Calculated properties

## elementary step Al(CH3)Cl* → AlCl* + CH3* over Al/Cu-terminated η2-CuAl(001) with lattice axes ordered b < c < a
optB88-vdW//rev-vdW-DF2 results
remark: this method puts whole depositions too far uphill
ΔEr (each adsorbed species calculated separately): 0.04 eV

## an extra Rh atom in amorphous TiSi2O6, charge 0, mean over cells
r2SCAN+rVV10 on r2SCAN geometries results
remark: not checked against measurements; a learned potential made the glass
migration energy barrier to a distance of 10 Å, referenced to the lowest site: 1.04 eV